Calculated properties

Calculations on a C atom (in a molecule with no bond to the surface; bonded to 2 O and C) of intact adsorbed CF3COOH on Si(100)-(2×1):H,OH with one of each on every dimer and all OH along the same edge of the row (0.85 nm⁻² coverage) with r²SCAN on r²SCAN+rVV10 geometries (remark: the surface is metastable, as it has a lower form; at best metastable, as a reacted form is lower; less sure, as electrons probably drifted into a level that the hole pulls down; a charge-transfer final state, so the main line may lie higher) yield a Bader charge of C (with the core hole, counting its charge) of 0.49 e and an adsorbate's gain of Bader electrons with the core hole (which overstates the charge transfer) of 0.61.
With r²SCAN on r²SCAN+rVV10 geometries, we obtain for a C atom (in C9H16HfN2; bonded to 2 H, N and Hf) of the adsorbed product of the step O-Hf(C5H5)(NMe2)2* + O → O-Hf(C5H5)(NMe2)(NMeCH2)* + OH (earlier: HfCp(NMe2)3 binds at O-H and loses NMe2 as HNMe2) on hydroxylated (-111) face of monoclinic-phase HfO2 bearing 2.3 terminal and 2.3 bridging OH groups per square nanometer (0.76 nm⁻² coverage) (remark: the product may have lower forms) a Bader charge of C (ground state) of 0.20 e, a Bader charge of C (with the core hole, counting its charge) of -0.75 e, a local spin moment of C (ground state) of 0.30 μB, a local spin moment of C (with the core hole) of 0.20 μB and an adsorbate's gain of Bader electrons with the core hole (which overstates the charge transfer) of 0.22.
Calculations on a C atom (in C7H9; bonded to 2 H and 2 C) of the adsorbed product of the step Ru(EtCp)2 → Ru(EtCp)* + EtCp* on clean Ru(0001) surface (0.99 nm⁻² coverage) with r²SCAN on r²SCAN+rVV10 geometries (remark: the product may have lower forms) yield a Bader charge of C (ground state) of 0.04 e, a Bader charge of C (with the core hole, counting its charge) of -1.07 e and an adsorbate's gain of Bader electrons with the core hole (which overstates the charge transfer) of 0.68.
With r²SCAN on r²SCAN+rVV10 geometries, we obtain for a C atom (bonded to 3 H and Al; one of 2 alike) of intact adsorbed AlMe2(OiPr) on (111) surface of TiN with a full NH overlayer where the next nitrogen layer would lie (1.08 nm⁻² coverage) (remark: an idealized termination) a Bader charge of C (ground state) of -0.62 e.
With r²SCAN on r²SCAN+rVV10 geometries, we obtain for a C atom (in a molecule with no bond to the surface; bonded to 3 H and Si; one of 3 alike) of intact adsorbed SiMe3F on am-SiO2 with a surface OH concentration of 4.1 per nm² (0.69 nm⁻² coverage) (remark: one small patch, and a learned potential made the glass; the surface is metastable, as it has a lower form) a Bader charge of C (ground state) of -0.78 e, a Bader charge of C (with the core hole, counting its charge) of -1.44 e, an adsorbate's gain of Bader electrons with the core hole (which overstates the charge transfer) of 0.05 and a range of the initial-state C 1s shifts over the like atoms (highest less lowest) of 0.07 eV.